DFT results

r²SCAN-D4//ωB97X-D3(BJ) predicts that the gas-phase dissociative ionization e⁻ + SiI(NMe2)3 → Si(NMe2)3⁺ + I + 2 e⁻ (remark: not checked against measurements) has a thermochemical threshold energy at 0 K of 8.45 eV.

B2GP-PLYP-D3(BJ)//ωB97X-D3(BJ) predicts that the gas-phase dissociative electron attachment e⁻ + ReO2F → ReO2⁻ + F (remark: not checked against measurements) has a thermochemical threshold energy at 0 K of 3.70 eV.

PBE0-D3(BJ)//ωB97X-D3(BJ) gives the dissociative (e,2e) ionization of gas-phase SnF4(AsH3) to AsH3⁺ and neutral SnF4 (remark: not checked against measurements) a thermochemical threshold energy at 0 K of 10.17 eV.

CCSD(T)//ωB97X-D3(BJ) predicts that the dissociative (e,2e) ionization of gas-phase CF3OCF3 to CF3⁺ and neutral CF3O (parent molecule: bis(trifluoromethyl) ether) has a thermochemical threshold energy at 0 K of 13.62 eV.

ωB97M-V//ωB97X-D3(BJ) gives the gas-phase ion-pair formation e⁻ + Ir(allyl)(CO)2 → Ir(CO)2⁻ + allyl⁺ + e⁻ (remark: not checked against measurements) a thermochemical threshold energy at 0 K of 9.74 eV.

PBE0-D3(BJ)//ωB97X-D3(BJ) predicts that the gas-phase electron-impact dissociative ionization e + ClO3F → ClO3⁺ + F + 2e (remark: not checked against measurements) has a thermochemical threshold energy at 0 K of 13.75 eV.

r²SCAN-D4//ωB97X-D3(BJ) predicts that the gas-phase dissociative electron attachment e⁻ + GeHMeCl2 → GeHMeCl⁻ + Cl (remark: not checked against measurements) has a thermochemical threshold energy at 0 K of 2.10 eV.

CCSD(T)//ωB97X-D3(BJ) predicts that the gas-phase dissociative ionization e⁻ + MoOClI → MoClI⁺ + O + 2 e⁻ (remark: not checked against measurements; some of this molecule's thresholds have a large triples correction) has a thermochemical threshold energy at 0 K of 15.08 eV.